Calculated properties

* amorphous InGaZnO4 (cooled at 270 K/ps), O atom (bonded to 1 In, 1 Ga and 1 Zn; 2.64 Å from the defect) at an O vacancy holding one H (charge +1; as H on metal; the missing O was bonded to 2 In, 1 Ga and 1 Zn; nearest metals Ga at 1.8 Å, In at 2.2 Å, In at 2.3 Å, Zn at 2.4 Å and In at 3.6 Å): LAK on r²SCAN geometries (remark: such values missed their lab check; a learned potential made the glass) ¹⁷O quadrupolar coupling constant C_Q 4.56 MHz
* amorphous In-Ga-Zn oxide (In:Ga:Zn = 5:1:6), O atom (bonded to 1 In, 1 Ga and 2 Zn; 3.15 Å from the defect) at an O vacancy (charge +2; the missing O was bonded to 1 In, 1 Ga and 2 Zn; nearest metals In at 2.2 Å, Zn at 2.6 Å, Zn at 2.8 Å, Ga at 2.9 Å and Zn at 3.0 Å): LAK on r²SCAN geometries (remark: such values missed their lab check; a learned potential made the glass; the structure isn't a minimum in HSE06) ¹⁷O quadrupolar coupling constant C_Q 2.60 MHz